We ran PET-OMAD-S (machine-learned potential) on Sc5Ge3 in P63/mcm (+3% equibiaxial strain in (0001)) and found that its V/N is 20 Å³/atom.

When Pt2Pd3Cu in P4/mmm (ε_[100] = -0.8%, uniaxial) is calculated with EAM (force field), the V/N is 14 Å³/atom.

We ran r2SCAN meta-GGA on RbPbBr3 in R-3c and found that its V/N is 39 Å³/atom.

When Ni2PtAl5 in Imm2 is calculated with SevenNet-l3i5 (machine-learned potential), the V/N is 14 Å³/atom.

We ran PET-MAD-S 1.6 (machine-learned potential) on PbCdS2 in P3m1 (P = 0.5 GPa) and found that its V/N is 30 Å³/atom.

We ran DFT-LDA on Y2Co5Sb2 in P4/mmm and found that its V/N is 16 Å³/atom.

We ran GGA-PBEsol on BaTeSe2 in P4mm and found that its V/N is 30 Å³/atom.

We ran r2SCAN meta-GGA on Ti6CrOsRu4 in Immm (remark: doubtful) and found that its V/N is 14 Å³/atom.